Q: What does rev-vdW-DF2 give for tetragonal rubidium lead fluoride (RbPb2F5) [I4/mmm, #139]?
A: The frequency of the lowest Γ-point optical mode (negative values denote imaginary frequencies) is 49.48 cm⁻¹.